Computed values

| compound | space group | functional | result |
|---|---|---|---|
| SnSr2S5 | P21212, orthorhombic | r2SCAN + spin-orbit coupling | valence spin splitting 1 meV; conduction spin splitting 0.00 meV |
| SrTaF6 | R-3m | r²SCAN | energy above hull 143 meV/atom; cohesive energy 5.50 eV/atom; density 3.77 g/cm³; formation energy with spin-orbit coupling -3.620 eV/atom |
| C17H16F2O2 | P-1 | r2SCAN+rVV10 | mean Bader basin volume (C) 9.9 Å³; mean Bader basin volume (H) 6.5 Å³; mean Bader basin volume (O) 16.8 Å³; mean Bader basin volume (F) 15.8 Å³ |
| Co2YGeB | I4mm, tetragonal | r²SCAN | interband ε2 (3 eV) 12; interband ε2 (5 eV) 7.2 |